Simulation summary

## Mg3ZnAl3Ge2(10-10) surface in #189, 11.7 Å thick layer
r²SCAN results
E_surf: 0.78 J m-2